Task: estimate the r2SCAN on r2SCAN+rVV10 geometries result for the reaction Si-O + HCl → Si-Cl + H-O of one molecule with one Si-O bond in porous organosilicate glass (SiCOH) with two methyl groups to three Si (modelled as Si27C18O45H54) (at one 1.62 Å bond picked as typical, with the attacked Si bonded to 3 O and 1 C, and the leaving O to 2 Si at an angle of 150° to the bond) (remark: not checked against measurements; the glass is a bond-switching model).
Answer: reactant complex energy with respect to the isolated molecule and the empty glass -0.24 eV

Task: estimate the r2SCAN on r2SCAN+rVV10 geometries result for the reaction Si-N + H2 → Si-H + H-N of one molecule with one Si-N bond in a-SiCN:H with 39 at.% H (modeled as Si36N22C28H54) (at one 1.77 Å bond picked for a low product, with the attacked Si bonded to 1 H, 1 N and 2 C, and the leaving N to 1 H and 2 Si at angles of 114° and 121° to the bond) (remark: not checked against measurements; the glass is a bond-switching model).
Answer: reactant complex energy with respect to the isolated molecule and the empty glass -0.02 eV